DFT results

## gaseous Al2Cl6, name: aluminium trichloride dimer
CCSD(T)//ωB97X-D3(BJ) results
remark: not checked against measurements
adiabatic electron affinity including structural rearrangement of the anion: 1.62 eV
E(neutral) − E(anion) at the rearranged anion geometry: 5.03 eV

## adsorbate-free Si(001)-(2×1), reaction SnH4(g) → SnH3* + H* (dissociative adsorption; SnH3 goes to the Ge atom and H to the Si atom) at the two atoms of one dimer (bare Si and bare Ge), slab model with a 2.36 nm² lateral cell
r2SCAN+rVV10 results
R(Sn-Ge) in the transition-state geometry, new bond: 3.18 Å
R(H-Si) in the transition-state geometry, new bond: 1.60 Å
R(Sn-H) in the transition-state geometry, bond broken: 1.98 Å
lower bound on the size of the imaginary frequency along the reaction coordinate at the TS: 52 cm⁻¹

## bare Mo(110), reaction pyrrole → C4H4N* + H* (by C-H scission), 1.12 nm² cell
r2SCAN+rVV10 results
remark: not checked against measurements
ΔE, separated reactants → adsorbed products: -2.74 eV

## Ru (P63/mmc), substitutional Al-Al pair on Ru sites, supercell with 96 lattice sites
r2SCAN results
remark: this method missed its lab check on indium's pairs in Cu and Ag; the interaction reaches far, so further shells and periodic images may matter
maximum binding energy among the configurations examined (attraction positive): 0.098 eV

## 4H-SiC, As-N pair (As_Si–N_i), 4H polytype, charge +1, spin 1/2, on the quasi-cubic site of Si, about C1 symmetry, nucleus: Si with 4 C at 1.80 to 1.88 Å, 1.8 Å from the atom with the most spin
DD-PBE0 on HSE06 geometries results
atomic spin population (Voronoi partitioning): 0.007 electrons

## Pt3I8 (P41212)
rev-vdW-DF2 results
remark: not checked against measurements
harmonic formation enthalpy at 298 K relative to solid Pt and gaseous I2 at 1 bar: -0.399 eV/atom

## bare non-crystalline InGaZnO4, Cl atom (bonded to Cl, and to Zn of the surface) of intact adsorbed Cl2, at a coverage of 0.86/nm²
r2SCAN on r2SCAN+rVV10 geometries results
remark: one small patch, and a learned potential made the glass; partly dissociated, with a bond stretched by over 18%; at best metastable, as a reacted form is lower
ground-state q_Bader(Cl): -0.39 e
Bader charge on Cl in the core-hole state, including the charge of the hole: 0.12 e
screening electrons gained by the adsorbate with the core hole (Bader count, which overstates charge transfer): 0.41

## gas-phase reaction Al(NCO)3 → Al(NCO)2 + NCO
ωB97M-V//PBE0-D3(BJ) results
remark: not checked against measurements
bond dissociation enthalpy, ΔH_298: 522.0 kJ/mol
reaction Gibbs free energy at 298 K and 1 bar: 471 kJ/mol
reaction Gibbs free energy at 500 K and 1 bar: 435 kJ/mol
reaction Gibbs free energy at 700 K and 1 bar: 399 kJ/mol

## F_O in amorphous In-Ga-Zn-O (In:Ga:Zn = 4:1:1), O site, d(Ga–O) = 1.85, 1.87 Å and d(In–O) = 2.13 Å in the defect-free cell
HISS results
remark: a learned potential made the glass; not checked against measurements; one site in one model; includes a lasting rearrangement of the glass
(1+/1-) level's depth below the conduction band minimum: -1.39 eV

## Ir(111) with a quarter monolayer of O adsorbed at fcc hollows in a (2×2) pattern, O atom (in C5MoO5; bonded to C and Mo; one of 2 alike) of reacted Mo(CO)6 (split into C5MoO5 (on Ir and O) and CO (on Ir)), at a coverage of 0.98/nm²
r2SCAN ΔSCF on r2SCAN+rVV10 geometries results
remark: its lab check passed, but had no case like this; other products may be lower
BE(O 1s) relative to the Fermi edge with single-line experimental calibration: 530.90 eV

## diamond cubic Si (Fd-3m), Tl on Si's site, charge -1
PBEsol results
onsite force constant Φ_ii of the thallium atom along any direction: 9.5 eV/Å²

## the reaction AlFI* → AlI* + F* on Al-terminated Al3Ta(110)
r2SCAN+rVV10//rev-vdW-DF2 results
remark: this method puts whole depositions too far uphill; the surface itself rearranges
ΔE of reaction with adsorbates at infinite separation: 0.73 eV

## amorphous SiO2 with 4.1 OH per nm², reaction Mo(C6H6)2 → Mo(C6H6)* + C6H6, 1.45 nm² cell, gas at 10 Pa
transition-state theory on HSE06-D3(BJ)//r2SCAN+rVV10 results
remark: r2SCAN+rVV10 missed its lab check on sticking probabilities; a lower path may exist; one patch of a glass that a learned potential made; the products lie above the transition state; the slab has a lower form; with estimated vibrations
log10[k(250 °C)/s⁻¹] for the adsorbed precursor state reacting: -4.1

## the reaction Al(C2H5)2(EtCp)* → Al(C2H5)(EtCp)* + C2H5* on Al/Ni-terminated NiAl(110)
RPBE//rev-vdW-DF2 results
remark: a bond is so stretched that an adsorbate may be little more than its pieces; the path may not begin at the reactant's pose; the reactant is unbound in this method, so this means little
activation barrier relative to the adsorbed reactant: 0.15 eV

## gas-phase ligand exchange Pt(MeCp)(CH3)3 + SiH3N(CH3)2 → Pt(N(CH3)2)(MeCp)(CH3)2 + SiH3CH3
transition-state theory with Eckart tunneling on ωB97M-V//ωB97X-D3(BJ) results
remark: not checked against measurements
common logarithm of the limiting high-pressure reaction probability per collision at 100 °C: -34.2
common logarithm of the limiting high-pressure reaction probability per collision at 200 °C: -28.7
common logarithm of the limiting high-pressure reaction probability per collision at 300 °C: -25.1
common logarithm of the limiting high-pressure reaction probability per collision at 400 °C: -22.5

## cubic GaAs, Si atom occupying an As lattice site (SiAs), [defect] = 1×10²⁰ cm⁻³, q = -1, ignoring scattering from mobile carriers
PBEsol (partly with r2SCAN force constants) + T-matrix and Boltzmann transport results
remark: the same calculation in r2SCAN missed its lab check on dopants that give free carriers; the defect's scattering is probably a little low
κ_lat at 300 K with the defect modeled as a pure force-constant perturbation: 33.7 W/m·K

## (101) twin in C54-TiSi2, with a the shortest axis and c the longest
r2SCAN results
remark: not checked against measurements
γ_GB: 0.306 J m⁻²
V_xs/A: -0.12 Å

## production of SiCl3⁻ plus GaCl2 by dissociative attachment of a free electron to vapor-phase Ga(SiCl3)Cl2
ωB97M-V//ωB97X-D3(BJ) results
remark: not checked against measurements
thermochemical reaction threshold ΔE(0 K): -0.16 eV

## anatase TiO2 (I41/amd), Fe atom occupying a Ti lattice site (FeTi), charge +1, spin 3/2, about D2d symmetry, nucleus: O with 3 Ti at 1.93 to 1.97 Å, 4.24 Å from the atom with the most spin, mean of 8 alike
HSE06 results
remark: a lower, rearranged state exists
Fermi contact hyperfine coupling a_iso of ¹⁷O: -0.12 MHz
¹⁷O dipolar hyperfine coupling T (A∥ = a_iso + 2T): -0.22 MHz
¹⁷O C_Q: -1.24 MHz
quadrupole asymmetry parameter: 0.59
atomic spin population (Voronoi partitioning): 0.002 electrons
spin-up minus spin-down p occupation in the atom's PAW sphere: 0.001 electrons

## single Pt_Si defect 3.2 Å beneath the Si-terminated Mo3Si(110) surface
BEEF-vdW on rescaled rev-vdW-DF2 geometries results
remark: the same calculation in rev-vdW-DF2 missed its lab check on pure metals
Pt-for-Si substitution energy vs. solid platinum and silicon: 0.89 eV

## w-AlN:B with B at 16.7% of cation sites, (0001) film, -1% epitaxial strain, one Al40B8N48 SQS supercell
LDA results
remark: the same calculation in r2SCAN+rVV10 missed its lab check
in-plane optical dielectric constant (perpendicular to c): 4.57
ε_zz^∞ (z ∥ c): 4.81

## Si3Ge:In (P-4m2, [In] = 3.8×10²⁰ cm⁻³, 1.04% of Si sites), ordered alloy, periodic array of neutral dopants, site beside 2 Si and 2 Ge, at the undoped r2SCAN lattice, site symmetry mm2
r2SCAN results
remark: not checked against measurements; another form is close in energy, and other methods may prefer it
change in the hole Fermi energy due to spin-orbit coupling (measured down from the valence band edge, rigid-band undoped host, same hole count): 0.036 eV

## bixbyite In2O3 (Ia-3), Fe atom occupying an In lattice site (FeIn), charge +1, spin 2, on the In site with 6 O at a mean 2.19 Å, about C2 symmetry, nucleus: O with 1 Fe at 2.03 Å and 3 In at 2.17 to 2.24 Å, 2.03 Å from the atom with the most spin, mean of 2 alike
HSE06 results
spin-up minus spin-down p occupation in the atom's PAW sphere: -0.020 electrons

## N_O in amorphous In-Zn oxide (In:Zn = 2:1), 4-fold O site, pre-defect In–O distances 2.13/2.17/2.18/2.24 Å
HSE06 results
remark: a learned potential made the glass; not checked against measurements, and a related check on crystals missed; a single hole may be bound too weakly; one site in one model
(1+/0) level's depth below the conduction band minimum: -0.13 eV
(0/1-) level's depth below the conduction band minimum: 0.40 eV
(1+/0) level relative to the valence band maximum: 1.95 eV
(0/1-) level relative to the valence band maximum: 1.41 eV